Computed values

CdZnS2 (space group Pmn21) | PET-OMat-S (machine-learned potential) | formation enthalpy: -0.72 eV/atom
cesium beryllium arsenide Cs4BeAs2 (space group R-3m, #166) | DFT (LDA) | formation enthalpy: -0.45 eV/atom
strontium scandium copper telluride SrScCuTe3 (space group Cmcm, #63) | r2SCAN-L (remark: doubtful: it includes the strain energy of another functional's geometry) | formation enthalpy: -1.24 eV/atom
MgAg2Sn (space group P4/mmm) | rSCAN | formation enthalpy: -0.08 eV/atom